DFT results

| Compound | Symmetry | Method | Compression modulus [GPa] |
|---|---|---|---|
| Ba3EuH4Cl4 | I4mm, tetragonal | DFT (PBEsol) | 38 |
| Cs3Ag3As2 | R-3m, rhombohedral | HSE06 hybrid DFT | 18 |
| Ti6Al2PN | C2/m, monoclinic | r2SCAN meta-GGA | 136 |
| Cu2BiO4 | I41/a, tetragonal | SevenNet-0 (machine-learned potential) | 132 |
| BaMgGa3 | I-4m2, tetragonal | DFT (PBEsol) | 47 |
| β-disodium disulfide | - | SevenNet-0 (machine-learned potential) | 22 |
| ScRhCuSi2 | I-4m2 | PET-OMAD-S (machine-learned potential) | 145 |
| BaPdInSn2 | I4mm, tetragonal | MACE-MPA-0 (machine-learned potential) | 47 |
| IrGeP | Pmn21, orthorhombic | GAM | 148 |
| NaGaSe2 | I-42d | MACE-MPA-0 (machine-learned potential) | 28 |
| ZrPd5Ag2 | I4/mmm, tetragonal | EAM (force field) | 132 |
| SrPbAl2O6 | Fm-3m, cubic | HSE06 hybrid DFT | 174 |
| InGa4BP6 | Cm, monoclinic | MACE-MPA-0 (machine-learned potential) | 77 |
| ZrTa8Nb2 | C2/m, monoclinic | PET-MAD-S 1.6 (machine-learned potential) | 122 |
| Ti3Cr2N5 | Immm, orthorhombic | PET-OMat-S (machine-learned potential) | 236 |
| Hf2PtSi2 | P4/mbm, tetragonal | DFT (PBEsol) | 186 |